Task: estimate the rev-vdW-DF2 result for Ni(CH2CHCH2)Cp adsorbed on Ni-terminated δ-Ni2Si(100) (axes b < a < c) precovered with 7.6 H per nm² (1.05 nm² cell).
Answer: shortest adsorbate-to-substrate Ni–Si bond distance 2.32 angstrom, d_min(Ni_ads-Ni_surf) 2.62 angstrom, shortest adsorbate-to-substrate C–Ni bond distance 2.04 angstrom, largest C-C bond length inside the adsorbate 1.48 angstrom and r_max(Ni–C), adsorbate-internal bonds 2.08 angstrom